First-principles data

According to DD-RSH-CAM, a nitrogen atom occupying a tellurium lattice site (NTe) in rhombohedral Bi3SbTe6 (#166) (an ordered alloy, on the 6c site with 3 Bi neighbours at a mean 3.07 Å) has a nearest-neighbor N-Bi distance (charge state -1) of 2.23 Å and a Δr(N) from the lattice site, q = -1 of 1.01 Å.